Computed values

Ni3AgZn4 (R-3m) by DFT (r2SCAN) -> nearest neighbours (Ni–Zn) 2.42 Å, nearest neighbours (Ag–Zn) 2.58 Å
Ca6MgIn3 (P2_1/m) by DFT (r2SCAN) -> nearest neighbours (Ca–In) 3.24 Å, nearest neighbours (Ca–Mg) 3.32 Å, nearest neighbours (Ca–Ca) 3.45 Å
Gd3RhAu2In3 (P-62m) by DFT (r2SCAN) -> nearest neighbours (Rh–In) 2.76 Å, nearest neighbours (Au–In) 2.95 Å, nearest neighbours (Gd–Au) 3.07 Å
Sc4NiPdCu2 (R-3m) by DFT (r2SCAN) -> nearest neighbours (Sc–Ni) 2.73 Å, nearest neighbours (Sc–Cu) 2.74 Å, nearest neighbours (Sc–Pd) 2.82 Å